scalar-relativistic LDA predicts that an isolated pair of neutral Li and Ti atoms (lowest electronic state found, relative to the separate atoms) (remark: not checked against measurements) has an interaction energy at a separation of 0.7 Å of 70.22 eV, an interaction energy at a separation of 0.8 Å of 44.41 eV, an interaction energy at a separation of 0.9 Å of 27.68 eV, an interaction energy at a separation of 1 Å of 17.07 eV, an interaction energy at a separation of 1.1 Å of 10.54 eV and an interaction energy at a separation of 1.2 Å of 6.598 eV.
B3LYP-D4/C-PCM with no outer waters gives aqueous [In(C6H4NO2)(H2O)4]²⁺ (octahedral, singlet, ligand bound by 1 carboxyl O and 1 ring N; ligand, in any protonation state: picolinate) an In–O_carboxyl bond distance of 2.148 angstrom, a length of the bond between In and the ring N of the ligand of 2.213 angstrom, a d_min(In–OH2) of 2.204 angstrom and a longest In–O(H2O) bond of 2.236 angstrom.
PBEsol ΔSCF on r2SCAN+rVV10 geometries gives a C atom (bonded to 3 H and S) of intact adsorbed MeSH on bare (110) face of NiAl (adsorbate coverage of 1.08 per nm²) (remark: its lab check passed, but had no case like this) a C 1s binding energy (referenced to the Fermi level, calibrated to one measured line) of 285.22 eV.
rev-vdW-DF2 predicts that the elementary step CF3* + * → CF2* + F* on W(110) (remark: this method missed its lab check; further bonds break past the saddle) has a forward activation barrier from the adsorbed reactant of 0.03 eV.
PW6B95-D3(BJ)//ωB97X-D3(BJ) predicts that the exit-channel complex of the gas-phase HCl + Si(OCH3)(OSiH3)3 → CH3OH + SiCl(OSiH3)3 reaction (singlet; second reactant: a molecular model of a methoxy group; surface modeled: silica) (remark: not checked against measurements) has a ΔH_298 with respect to the isolated reactants of -11.2 kJ/mol.
r2SCAN+rVV10 gives cerium-doped tetragonal-phase Hf0.5Zr0.5O2 (P42/nmc), doping level 37.5% of cation sites (zero stress, one Ce12Hf10Zr10O64 special quasirandom structure (SQS)) an effective coordination number (ECN) of Ce of 7.6, an average bond length of Ce of 2.311 angstrom, an effective coordination number (ECN) of Hf of 6.7, an average bond length of Hf of 2.154 angstrom, an effective coordination number (ECN) of Zr of 6.7 and an average bond length of Zr of 2.172 angstrom.
r2SCAN+rVV10 predicts that iPrOH adsorbed on dried amorphous SiO2, with strained, exposed Si and 1.4 free OH per nm² (coverage 0.69 per nm², intact) (remark: one small patch, and a learned potential made the glass; the surface is metastable, as it has a lower form; at best metastable, as a reacted form is lower in r2SCAN+rVV10) has a net QTAIM charge of the adsorbate of 0.04 e and an adsorption-induced vacuum level shift of -1.09 eV.
r2SCAN molecular dynamics gives the recoil ejection of SiF from the surface of Si(111) with singly terminated top-layer atoms (7.8 per nm² carrying F instead of H, any others keeping H) (individual trajectory after a 7.607 eV surface-normal kick toward the vacuum on SiF as a whole, linked to the slab by 3 Si–Si bonds, its Si located 1.61 Å below the uppermost atom, 1.15 nm² cell at 0 K) a greatest atomic displacement in the substrate at the instant the recoiling SiF escapes of 0.44 angstrom.
HSE06 gives the point defect Au(Zr) in polar orthorhombic ZrO2 a d_min(Au–O), q = -2 of 2.08 angstrom, an off-center displacement of Au (charge state -2) of 0.26 angstrom, a d_min(Au–O), q = -3 of 2.07 angstrom and an off-center displacement of Au (charge state -3) of 1.05 angstrom.
BEEF-vdW on rescaled rev-vdW-DF2 geometries gives a single I_Si defect 2.5 Å beneath the Si-terminated t-MoSi2(112) surface (remark: the same calculation in rev-vdW-DF2 missed its lab check on pure metals; metastable, as a structure with a displaced host atom lies lower) an I_Si defect formation energy with chemical potentials fixed by gas-phase HI minus ½ H2 for I and the elemental solid for Si of 4.09 eV and a solute segregation energy (zero at the corresponding site 4.4 Å deep, negative where this site is more stable) of 0.05 eV.
ωB97X-D3(BJ) gives the gas-phase ligand-exchange reaction AlF3 + TiCl4 → AlClF2 + TiCl3F a reaction entropy ΔS_r (298 K, 1 bar) of 22.3 J/(mol K) and a zero-point energy difference (products minus reactants) of -0.1 kJ/mol.
optB88-vdW//rev-vdW-DF2 predicts that the decomposition of surface-bound CH2CN(CH2)CH2 to surface-bound CH2CNCH2 and CH2 on silicon-terminated NiSi2(111) (remark: not checked against measurements) has a Δ_rE for separately adsorbed species of 0.64 eV.
ωB97M-V/SMD//B3LYP-D4 with no outer waters gives [Ru(H2O)6]²⁺ + C2H4NO2⁻ = [Ru(C2H4NO2)(H2O)4]⁺ + 2 H2O (aqueous) (ligand, in any protonation state: glycinate) (remark: this method missed its lab check; the method's mean absolute error on like measurements is 8.1 log units) a log stability constant (log₁₀ K) at 25 °C of 18.6 and a Δ_rG° at 25 °C of -106.4 kJ/mol.
PBE0-D3(BJ)/SMD//B3LYP-D4 gives the aqueous cleavage of the Si-Cl bond of Si(SiH3)3-Cl (a cluster model of silicon after a halogen's etch) by HO2⁻ (keeping its O-O bond) (associative pathway, 3 additional explicit waters, etchant concentration 1 mol/L) (remark: this method missed its lab check; no saddle was found, so a constrained structure stands in for it; in ωB97M-V/SMD it lies below a neighboring minimum, so is no barrier from that side) a relative Gibbs energy of TS1 (Si-O formation, 25 °C, separated reactants taken as zero) of 29.6 kJ/mol.
optB88-vdW//rev-vdW-DF2 predicts that the surface reaction Mo(C6H6)(CO)2_ads → Mo(C6H6)(CO)_ads + CO_ads over Mo(110) (remark: this method puts whole depositions too far uphill; close to its periodic image, so may depend on the cell's size) has a Δ_rE for separately adsorbed species of 0.05 eV.
transition-state theory on rev-vdW-DF2//r2SCAN+rVV10 (no better than guessing on published processes) gives the initial uptake of RuO4 after the inhibitor bis(dimethylamino)dimethylsilane (100 Pa; a full layer wherever it stays) on pristine TiN(100) compared to amorphous Si3N4 bearing NH2 (4.3 nm⁻²) and NH (4.3 nm⁻²) (precursor supplied at 10 Pa) (remark: this method missed its lab check on sticking probabilities; first steps on ideal surfaces, not a film's selectivity; one patch of a glass that a learned potential made; the slab has a lower form; this approach missed its lab check on selectivity; uptake on TiN(100) may be too high) a log10 of the uptake rate on TiN(100) over that on Si3N4 at 150 °C of 9.5 and a log10 of the uptake rate on TiN(100) over that on Si3N4 at 250 °C of 9.0.
LAK + Landauer transport gives the Σ59 (7-13)[11-2] symmetric tilt grain boundary in fcc Ag (remark: the same calculation in r2SCAN missed its lab check) an areal resistance of 0.151 fΩ m², a mean electron reflection probability of 11.7 % and an area-normalised Landauer conductance, G/A of 0.7791 ×10¹⁵ S/m².
r2SCAN predicts that interstitial H in a stack of amorphous Al2O3 between TiN(001) electrodes with 5.2 more O per nm² (2.5 Å from the electrode's outer plane at interface 1, 8.6×10¹³ per cm²) (remark: one site in one model) has a Bader charge transfer from defect to electrode, in electrons gained by the electrode of 0.34, a d_min of the H atom (bond to O) of 1 angstrom and a Q_Bader(H) of 0.62 e.
r2SCAN+rVV10 gives the reaction [C6H5N]H* + Hf(NEtMe)4 → [C6H5N]Hf(NEtMe)3* + HNEtMe (Hf(NEtMe)4 = tetrakis(ethylmethylamido)hafnium) at a full inhibitor layer of aniline (bound by aniline + OH* → C6H6N* + H2O; 4.2 per nm²) on a-HfO2 slab with 6.7 surface OH per nm² (lateral cell area: 1.19 nm²) (remark: not checked against measurements; a higher saddle may lie on the way; an unconfirmed saddle; one patch of a glass that a learned potential made) an E_TS − E(separated reactants) of 1.49 eV.
r2SCAN+rVV10//rev-vdW-DF2 predicts that the reaction Ru(acac)3(g) + 3/2 CH3CH2OH(g) → Ru(s) + 3/2 CH3CHO(g) + 6 C2H4(g) + 3 CO2(g) (acac: acetylacetonate) (remark: this method missed its lab check, putting depositions too far uphill) has a reaction energy (electronic) of 5.30 eV, a Gibbs free energy of reaction at 200 °C and 1 bar partial pressure of each gas of -1.34 eV, a Gibbs free energy of reaction at 300 °C and 1 bar partial pressure of each gas of -2.58 eV and a Gibbs free energy of reaction at 400 °C and 1 bar partial pressure of each gas of -3.80 eV.
HSE06//r2SCAN+rVV10 predicts that a rearranged form of fluorinated wurtzite ZnO(10-10), with F, after replacing 0.7 O per nm² by 2 F each (1.34 nm² cell) (remark: a rebuilt layer, which a real surface needn't reach) has a shift of the vacuum level from the unmodified surface, relative to the potential deep in the slab of -0.19 eV.
a collision-limit estimate on r2SCAN-D4//PBE0-D3(BJ) predicts that the gas-phase reaction ReH(CO)5 → Re(CO)5 + H (remark: not checked against measurements) has a log₁₀ of the upper-bound high-pressure-limit rate coefficient in s⁻¹ at 200 °C of -15.9, a log₁₀ of the upper-bound high-pressure-limit rate coefficient in s⁻¹ at 300 °C of -10.2 and a log₁₀ of the upper-bound high-pressure-limit rate coefficient in s⁻¹ at 400 °C of -6.2.
optB88-vdW//rev-vdW-DF2 gives Cu(111) with adsorbed C2H6 (remark: the same calculation in rev-vdW-DF2 missed its lab check on binding energies) a ΔG of adsorption at 200 °C and a pressure of 10 Pa, harmonic adsorbate model of 0.65 eV, a ΔG of adsorption at 300 °C and a pressure of 10 Pa, harmonic adsorbate model of 0.83 eV and a ΔG of adsorption at 400 °C and a pressure of 10 Pa, harmonic adsorbate model of 1.01 eV.
LDA gives Mg-doped polar orthorhombic ZrO2 (Pca2₁) with Mg on 3.12% of cation sites and charge-compensating vacancies on 1.56% of O sites ((001)-oriented film at 0% biaxial strain, single Zr31MgO63 special quasirandom structure, lowest unconstrained polarization-switching path found for 32 formula units) (remark: not checked against measurements; the path passes a structure below both polar states) an activation barrier for ferroelectric switching of 30.1 meV per formula unit.